Computed values

Cr migration by the vacancy mechanism in RuSi (Pm-3m) (on Si's site, paired with a vacancy of Si) was studied in optB86b-vdW on r2SCAN geometries (remark: not checked against measurements; activation energies built on it missed their lab check), where its migration barrier in all three dimensions equals 3.65 eV and its energy of the highest solute–vacancy exchange transition state above the lowest-energy solute–vacancy pair equals 3.65 eV. Within r2SCAN+rVV10, gadolinium-doped tetragonal HfO₂ (space group P42/nmc) with Gd on 6.25% of its cation sites and compensating vacancies on 1.56% of its O sites (epitaxially strained to the (001) plane of the polar phase at +1% biaxial strain, in its own lowest-energy orientation, single Hf₃₀Gd₂O₆₃ SQS) (remark: this method missed its lab check; the tetragonal cell is distorted, and is tetragonal only on average) is found to have a film energy relative to the polar orthorhombic phase (Pca2_1) film of 23.0 meV per formula unit. Within rev-vdW-DF2, C2 adsorbed on the Rh (100) facet is found to have a Bader charge on the adsorbate (net) of -0.69 e, an adsorption-induced work function change at a coverage of one adsorbate per 1.16 nm² of 0.13 eV and an upper end of the adsorbate's harmonic vibrational spectrum of 1426 1/cm. The (V_O + Ga_Sn) complex in rutile tin dioxide (charge +2, spin 1/2, about Cs symmetry, nucleus: Sn with 6 O at 2.05 to 2.11 Å, 4.7 Å from the atom with the most spin, mean of 2 alike) was studied in r2SCAN on HSE06 geometries (remark: the isotropic part lacks core polarization), where its ¹¹⁹Sn isotropic hyperfine parameter equals 35.1 MHz and its A_dip(¹¹⁹Sn) (A∥ = A_iso + 2A_dip) equals -1.28 MHz. Within RPBE + harmonic transition-state theory on rescaled rev-vdW-DF2 geometries and vibrations, upward diffusion of subsurface nitrogen at the Si/Ti-terminated (0001) facet of Ti₅Si₃ (2.1 nitrogen atoms per square nanometer, reaching the best surface site from the best buried site no deeper than 2.15 Å) (remark: not checked against measurements) is found to have a log₁₀ k (T = 200 °C, k in s⁻¹) of -7.9, a log₁₀ k (T = 300 °C, k in s⁻¹) of -4.2 and a log₁₀ k (T = 400 °C, k in s⁻¹) of -1.6. the Si-Sn oxidation reaction of SiH₃-SnH₃ (a molecular model of SiGeSn) with aqueous peroxyacetic acid (3 more waters included explicitly, 1 mol dm⁻³ etchant, oxidation proceeds stepwise) was studied in ωB97M-V/C-PCM//B3LYP-D4 (remark: this method missed its lab check; no saddle was found, so a constrained structure stands in for it), where its relative Gibbs energy of TS1 (Si-O formation, 25 °C, separated reactants taken as zero) equals 108.9 kJ mol⁻¹. A surface Si atom (bonded to 3 N, and to N of the adsorbate; 0.2 Å below the adsorbate-free surface's top heavy atom; one of 3 alike) beside intact adsorbed Zr(NMe2)4 on β-Si₃N₄ (0001) surface without adsorbates (at a coverage of 0.67/nm²) was studied in r2SCAN+rVV10 (remark: the surface is metastable, as it has a lower form; partly dissociated, with a bond stretched by over 18%), where its minimum Si–N bond length equals 1.69 Å, its largest bonded Si–N distance equals 1.79 Å and its surface–adsorbate Si–N bond length equals 1.79 Å. Within binary-encounter-Bethe (BEB) theory on G0W0 levels//ωB97X-D3(BJ), gaseous AlH3(PMe3) (name: trihydrido(trimethylphosphine)aluminium) (remark: this method missed its lab check) is found to have a maximum total electron-impact ionization cross section of 17.8 Å². Within PBEsol on rescaled r2SCAN geometries, a freestanding (101̄0) thin film (t = 0.46 nm) of Al₃Ir (P6₃/mmc) (atomic layers: 4, termination: Al on both faces) (remark: not checked against measurements; partly reconstructed from the ideal cut) is found to have a per-atom excess energy E_exc vs. bulk (0 K, extra atoms vs. Al metal) of 0.626 eV atom⁻¹ and an excess energy normalised by nominal surface area (T = 0 K, extra atoms referred to aluminum metal) of 1.52 J/m2. a three-N-backbonded Si dangling bond plus SH near the interface between Si₃N₄ and the polar faces of GaN (amorphous Si₃N₄ on GaN(0001̄) (N face), interface no. 2, 1.0 Å from the interface into the Si₃N₄) was studied in HSE06 (remark: one site in one model; the site was built around H, so may be tight; a lower structure may be missing; a nearby site is lower; a lower state of another sort isn't counted; not checked against measurements), where its SH binding energy (positive = bound) vs. the free radical, charge state +1 before and after equals 0.35 eV. a single Ta atom adsorbed on a suspended 2H-WS₂ monolayer was studied in rev-vdW-DF2 (remark: the same atoms are lower as another defect; not checked against measurements), where its formation energy for charge state q = 0, with μ_Ta from body-centered cubic Ta equals 5.51 eV. A Zn atom (bonded to 4 O; 3.70 Å from the defect) at an O vacancy with one H 3.9 Å away (charge -1; as H on metal; the missing O was bonded to 1 In and 3 Zn; the metals nearest to the vacant site are In at 1.7 Å, Zn at 1.8 Å, In at 2.4 Å, In at 2.5 Å and Zn at 3.2 Å) in amorphous In-Zn-O with In:Zn = 1:2 was studied in HSE06 on r2SCAN geometries (remark: such values missed their lab check; a learned potential made the glass; it may ionize in a larger cell; metals trap two of the electrons, and in HSE06 such forms are almost never as stable as charge +1; includes a lasting rearrangement of the glass; the sign means little, as η is near 1), where its ⁶⁷Zn NMR quadrupolar coupling parameter C_Q equals -17.3 MHz. The etch step (*Ge)2(*GeH)Si(OH) + HF(g) + H2O(g) → (*Ge)2SiF(OH) + *GeH2 + H2O(g) (HF breaking the Si-Ge dimer bond, with H2O as the proton's relay) on Si0.5Ge0.5(100), with OH on each dimer's Si and H on its Ge, on alternate sides of the row (at the Si that starts bonded to O at 1.66, Ge at 2.39, Ge at 2.39 and Ge at 2.46 Å, whose 2.46 Å bond breaks, 1.22 nm² cell) was studied in r2SCAN+rVV10 (remark: one random arrangement of the alloy), where its Δμ_⊥ per cell (outward positive, post-step minus pre-step surface, any gas product gone) equals -0.35 e Å. A Ga atom (bonded to 5 O; 3.25 Å from the defect) at an O vacancy with one H 2.1 Å away (charge -1; as H on metal; the missing O was bonded to 1 In and 2 Ga; the metals nearest to the vacant site are Ga at 1.6 Å, Ga at 1.6 Å, In at 2.3 Å, Ga at 3.5 Å and Ga at 3.8 Å) in amorphous 2:3:1 indium-gallium-zinc oxide was studied in HSE06 on r2SCAN geometries (remark: such values missed their lab check; a learned potential made the glass; metals trap two of the electrons, and in HSE06 such forms are almost never as stable as charge +1), where its ⁷¹Ga QCC (C_Q) equals 15.5 MHz. EtOH adsorbed on hydroxylated tetragonal SrTiO3(001), SrO-ended, with 3.3 OH that bridge two Sr and 3.3 lattice OH per nm² (molecular adsorption, coverage 0.83 nm⁻²) was studied in r2SCAN+rVV10 (remark: the real surface's reconstruction is left out; the surface is metastable, as it has a lower form; at best metastable, as a reacted form is lower in r2SCAN+rVV10), where its shortest bond from adsorbate O to surface Sr equals 2.65 Å, its shortest O-H···O hydrogen bond length, from the adsorbate's H to the acceptor equals 1.69 Å and its largest O-H bond length change, adsorbed minus free molecule equals 0.044 Å. a bilayer of BiTeCl (Te-Bi-Cl from the bottom) midway between AbC AcB and AbC BaC stacking (stacking listed bottom to top, anions in uppercase) was studied in HSE06-D3(BJ) on r2SCAN+rVV10 geometries (remark: not checked against measurements; sensitive to the layer spacing, which this method didn't relax), where its stacking energy with respect to AbC AcB equals 27.38 meV per unit cell. Within B3LYP-D4/C-PCM, the first intermediate in the aqueous cleavage of the Si-Si bond of SiH(NH2)2-SiH3 (a cluster model of silicon-rich nitride) by HF (3 further explicit waters, etchant at 1 mol/L, associative path; at this point: adduct) is found to have a Si-Si bond distance (bond to the leaving group) of 2.357 Å, a new Si–F bond length of 1.752 Å and a bond angle between the newly attached and departing groups of 90 °. the gas-phase dissociative ionization e⁻ + ScEt2(NH2) → ScEt(NH2) + C2H5⁺ + 2 e⁻ was studied in PBE0-D3(BJ)//ωB97X-D3(BJ) (remark: not checked against measurements), where its E_th (thermochemical, 0 K) equals 10.90 eV. Within r2SCAN molecular dynamics, the recoil ejection of N from the surface of surface obtained by adding 8.4 N atoms per nm² to bare Cu(110) (individual trajectory of nitrogen recoiling perpendicularly outward from the very top of the slab, initial kinetic energy 6.308 eV, 4 N–Cu bonds to the surface, 0 K, 0.72 nm² cell) is found to have a F_restoring on N at t = 5.92 fs of 3.29 eV/Å, a F_restoring on N at t = 12.81 fs of 3.76 eV/Å, a F_restoring on N at t = 20.25 fs of 2.82 eV/Å, a F_restoring on N at t = 32.56 fs of 0.82 eV/Å, a F_restoring on N at t = 47.75 fs of 0.40 eV/Å and a F_restoring on N at t = 64.55 fs of 0.18 eV/Å. ZrCl4 adsorbed on bare amorphous HfO2 (coverage 0.84 per nm², reacted: split into ZrCl3 (on Hf and O) and Cl (on Hf), 1 Zr-Cl bond opened) was studied in RPBE-D3//r2SCAN+rVV10 (remark: not checked against measurements; one small patch, and a learned potential made the glass; other products may be lower), where its reactive adsorption energy from the gas (negative if exothermic) equals -3.17 eV. Within ωB97M-V/SMD//B3LYP-D4, the aqueous cleavage of the Si-O bond of SiF3-OAl(OH)3⁻ (a cluster model of a silicate of Al) by water (3 additional explicit water molecules, pure water, associative mechanism) (remark: this method missed its lab check; the metal has fewer neighbors than in many solids, so may react far more easily than its film; the metal may hold too few waters; forms with a further bridge, which can be much lower, were left out) is found to have an activation free energy at 25 °C (largest rise from the reactants or any earlier minimum) of 48.0 kJ mol⁻¹ and a common logarithm of the transition-state theory (TST) rate per bond per second in pure water at 25 °C of 4.4. Within HSE06 on r2SCAN geometries, an O atom (bonded to 1 Ga and 3 Zn; 3.56 Å from the defect) at an O vacancy holding one H (charge -1; as H on metal; the missing O was bonded to 2 Ga and 1 Zn; nearest metals Ga at 1.4 Å, Ga at 1.6 Å, Zn at 1.7 Å, Zn at 3.2 Å and Zn at 3.3 Å) in amorphous Ga-Zn oxide (Ga:Zn = 1:5) (remark: such values missed their lab check; a learned potential made the glass; it may ionize in a larger cell; metals trap two of the electrons, and in HSE06 such forms are almost never as stable as charge +1) is found to have a ¹⁷O NMR quadrupolar coupling parameter C_Q of 4.05 MHz. Within HSE06-D3(BJ)//r2SCAN+rVV10, the reaction O-H* + B(OEt)3 → O-B(OEt)2* + EtOH (first ligand exchange) on hydroxylated α-Al₂O₃(0001) surface bearing 15.3 bridging OH per nm² (calculated in a cell of 1.37 square nanometers) (remark: not checked against measurements) is found to have a ΔE_ads of the pre-reaction complex (negative when bound) of -1.05 eV, an E_rxn (non-interacting reactants to non-interacting products) of -0.29 eV, a pre-desorption reaction energy E_rxn (vs. separated reactants) of -1.10 eV and a gaseous product desorption energy of 0.81 eV. Within PBEsol on HSE06 geometries, the (Si_Ge + S_Ge) complex in germanium (Ge) (at the measured lattice, charge +1, spin 1/2, about Cs symmetry, nucleus: S with 1 Si at 2.26 Å and 2 Ge at 2.45 Å, part of the defect, 2.97 Å from the atom with the most spin) (remark: the isotropic part lacks core polarization) is found to have a ³³S hfcc a_iso of 172 MHz and a ³³S anisotropic hf interaction constant b (A_parallel = a_iso + 2b) of 4.34 MHz.